First-principles data

interstitial Ag near the interface of amorphous HfO2 on amorphous InGaZn4O7, 3.7 Å into the amorphous InGaZn4O7 from interface 2, bonded to 4 O at charge +5, bonded to 3 O + 3 Zn at charge +1 by DFT (r2SCAN) (remark: one site in one model; a metastable level in HSE06; the glass itself may hold the carrier; includes a wider rearrangement of the stack; involves a charge at which the stack's own anions bond to each other; the defect moves or rebonds away from this site; its depth differs with its charge) -> E(+4/+3) − E_V, with E_V of amorphous InGaZn4O7 0.22 eV, E(+3/+2) − E_V, with E_V of amorphous InGaZn4O7 0.25 eV